Calculated properties

Compound	System	Theory	Remark	Ionisation energy (from the bulk band edge, polarization's positive face) [eV]	Ionisation energy (from the bulk band edge, polarization's negative face) [eV]
slab model of the orthorhombic Pca21 ZrO2 (011) surface (free-standing, 8 cation layers)	polar axis c, in-plane lattice relaxed, with areas as cut, with 1 × (OH⁻ added on the positive face and H⁺ added on the negative face) per 38 Å² cell	HSE06 on r2SCAN+rVV10 geometries	this method missed its lab check; sensitive to the arrangement of H; the k-mesh can miss a band edge	7.97	6.97